DFT results

| Formula | Space group | Case | Method | Remark | Result |
|---|---|---|---|---|---|
| PtCoO2 | #166 | - | HSE06 | - | volume 10.2 Å³ per atom |
| AgGaSO5 | #15 | - | MACE-MPA-0 (machine-learned potential) | - | volume 12.5 Å³ per atom |
| HfSeH2 | R3m | - | PET-OMAD-S (machine-learned potential) | - | formation energy -0.83 eV per atom |
| Sr2Au | Pnnm | - | r²SCAN+SOC | - | volume 41.4 Å³ per atom |
| MgPtH4 | #71 | - | MS2 | doubtful: it includes the strain energy of another functional's geometry | formation energy -0.24 eV per atom |
| YPdCu4 | #160 | - | PBEsol | doubtful: the average over energy may be far from the value at the Fermi level itself, and can even change the other way | density of states N(E) averaged over approximately EF ± 0.2 eV 0.534 states/eV per atom |
| CsAlBiH | #156 | - | PBEsol | - | volume 29.4 Å³ per atom |
| SrCa2Ga4 | #71 | biaxially strained by +2.4% in the (001) plane | r²SCAN | doubtful: the k-mesh, or the interpolation on it, may be too coarse | minimum first-shell distance around Ga 2.527 Å |
| Sr2MgBN3 | P4/mmm | - | HSE06 | - | theoretical direct gap Eg,dir 1.658 eV |
| RhAu | I41/amd | on the lattice of RhPt | WC | - | density of states N(E) averaged over approximately EF ± 0.2 eV 1.431 states/eV per atom; mean carrier speed at the Fermi energy 2.713 10⁵ m/s; spin polarisation near the Fermi level 3.52 %; maximum local spin moment 0.541 Bohr magnetons |
| Zn3InAlSeS5 | R3 | - | r²SCAN | - | formation energy -0.97 eV per atom |
| PbCdS2 | #12 | - | rVV10 | - | formation energy -0.66 eV per atom |